Crystal	Symmetry	Method	Result
WK2F6	C2/m	r2SCAN+U	electron effective mass me* along the b direction 4.5 m_0
HgCa2Cl6	C2/m	r2SCAN+rVV10	electron effective mass me* along the b direction 0.51 m_0; electron effective mass me* at 8° from a 0.65 m_0; electron m* at 8° relative to the a–b plane normal 0.75 m_0
C16H13BrO4	P-1	r2SCAN+rVV10	electron effective mass at 20° from [110] 3.3 m_0; electron effective mass at 21° from [1−10] 4.9 m_0
SnTi4O10	P-1	DFT (r2SCAN)	electron effective mass at 2° from [110] 0.87 m_0; electron effective mass at 12° from [1−11] 2.0 m_0; electron effective mass at 31° from [1−1−1] 6.0 m_0
GaPb2CsF8	P-1	DFT (r2SCAN)	electron effective mass at 4° from the b axis 0.44 m_0; conduction-band effective mass 11° off the bc-plane normal 0.70 m_0; electron m* at 11° relative to the a–b plane normal 1.6 m_0
C13H18N8	P-1	r2SCAN+rVV10	electron effective mass me* at 12° from a 1.4 m_0; electron effective mass at 6° from the b axis 3.8 m_0; electron m* at 5° relative to the a–b plane normal 24 m_0
TcRbF5	C2/c	DFT (r2SCAN)	me*[001] 0.57 m_0
C14H8Cl4K2O5	C2/c	r2SCAN+rVV10	electron effective mass me* along the b direction 2.8 m_0; me*[001] 3.3 m_0
LN	C2/m	DFT (r2SCAN)	electron effective mass me* along the b direction 3.3 m_0; electron effective mass me* at 17° from a 4.0 m_0; electron m* at 17° relative to the a–b plane normal 8.5 m_0
LiNpClF4	C2/m	DFT (r2SCAN)	electron effective mass along [100] 10 m_0; electron effective mass me* along the b direction 17 m_0
WAgAsO6	P-31c	DFT (r2SCAN)	effective mass of electrons in the (001) plane 0.47 m_0; me*[001] 4.1 m_0
BiTl2CsBr6	R3	r2SCAN+rVV10	effective mass of electrons in the (001) plane 1.9 m_0; me*[001] 4.3 m_0
Ag2Gd2SeS3	Cm	DFT (r2SCAN)	electron effective mass at 30° from the c axis 0.36 m_0; electron effective mass at 7° from [101] 0.42 m_0; electron effective mass me* along the b direction 0.70 m_0
sodium monophosphide	P2_12_12_1	DFT (r2SCAN)	electron effective mass along [100] 0.26 m_0; me*[001] 0.60 m_0; electron effective mass me* along the b direction 1.8 m_0
Ra(OH)Cl·2H2O	P4/nmm	r2SCAN+rVV10	effective mass of electrons in the (001) plane 0.37 m_0; me*[001] 0.42 m_0
AgRbIBr6	Imm2	r2SCAN+rVV10	me*[001] 0.89 m_0; electron effective mass me* along the b direction 2.5 m_0; electron effective mass along [100] 11 m_0
Re2CoSr4O12	R-3m	r2SCAN+U	effective mass of electrons in the (001) plane 1.9 m_0; me*[001] 5.3 m_0
Sm(NH2SO3)3·2H2O	P-1	r2SCAN+rVV10	electron effective mass at 19° from [110] 0.76 m_0; electron effective mass at 13° from [1−1−1] 0.81 m_0; electron effective mass at 18° from [101] 1.0 m_0
MgFe2O(PO4)2	Pnma	r2SCAN+U	electron effective mass me* along the b direction 1.3 m_0
Pa2NaK3Se6	C2/m	r2SCAN+rVV10	electron effective mass me* along the b direction 8.8 m_0; electron effective mass at 2° from the c axis 17 m_0
V3Tl2Br8	C2/m	r2SCAN+U+rVV10	electron effective mass me* along the b direction 2.1 m_0; electron effective mass at 25° from [10−1] 3.1 m_0; electron effective mass at 20° from [101] 4.7 m_0
ZrTaP3O12	R3c	DFT (r2SCAN)	effective mass of electrons in the (001) plane 4.0 m_0; me*[001] 3.3 m_0
MoTlF6	C2/m	r2SCAN+U	electron effective mass along [100] 12 m_0; electron effective mass me* along the b direction 13 m_0; conduction-band effective mass normal to the (001) plane 29 m_0
MgScInBr6	P312	r2SCAN+rVV10	effective mass of electrons in the (001) plane 5.5 m_0; me*[001] 3.1 m_0
EuHfO3	Imma	DFT (r2SCAN)	electron effective mass along [100] 0.39 m_0; me*[001] 0.44 m_0; electron effective mass me* along the b direction 0.89 m_0
Li2SrZrO4	I-42m	DFT (r2SCAN)	effective mass of electrons in the (001) plane 0.75 m_0; me*[001] 0.69 m_0
Sr2Zn2O2TeS	P3m1	DFT (r2SCAN)	effective mass of electrons in the (001) plane 0.23 m_0; me*[001] 0.72 m_0
In2Li2Te3S	C2	r2SCAN+rVV10	electron effective mass at 8° from [10−1] 0.23 m_0; electron effective mass me* along the b direction 0.28 m_0; electron m* at 27° relative to the a–b plane normal 0.35 m_0
RhPdGeO6	P4_2nm	DFT (r2SCAN)	effective mass of electrons in the (001) plane 5.1 m_0; me*[001] 9.3 m_0
K2AgAs	Cmcm	r2SCAN+rVV10	me*[001] 0.20 m_0; electron effective mass along [100] 0.70 m_0; electron effective mass me* along the b direction 1.2 m_0
NbTiInO6	P-31c	DFT (r2SCAN)	effective mass of electrons in the (001) plane 0.99 m_0; me*[001] 1.2 m_0
C5H6F6O2	P1	r2SCAN+rVV10	electron m* at 39° relative to the a–b plane normal 0.84 m_0; electron effective mass me* at 3° from a 0.94 m_0; electron effective mass at 39° from the b axis 6.6 m_0